Calculated properties

Compound & System & Functional & Remark & ⁷¹Ga C_Q [MHz] & Quadrupole asymmetry parameter η \\
\hline
am-InGaZnO4 & Ga atom (bonded to 4 O; 3.64 Å from the defect) at interstitial H (charge -1; as a hydroxyl; nearest metals Zn at 2.2 Å, Ga at 2.2 Å, Ga at 2.6 Å, Zn at 2.8 Å and In at 3.1 Å) & r2SCAN & such values missed their lab check; a learned potential made the glass; metals trap two of the electrons, and in HSE06 such forms are almost never as stable as charge +1; includes a lasting rearrangement of the glass & 6.7 & 0.63 \\